## TiVO3 in R-3, N substituting for O, 1 in 24
DFT (r2SCAN) results
remark: doubtful: the moment doesn't fit the electron count, so bands are partly filled on this k-mesh
net spin moment of the cell: 0.556 μB
largest spin moment on one atom: 1.989 μB

## Bi1 Cl1 O2 Sr1 in #11, Clᵢ⁰ defect, 30-atom cell
DFT (PBEsol) results
remark: doubtful: the moment doesn't fit the electron count, so bands are partly filled on this k-mesh
net spin moment of the cell: 0.769 μB
largest spin moment on one atom: 0.068 μB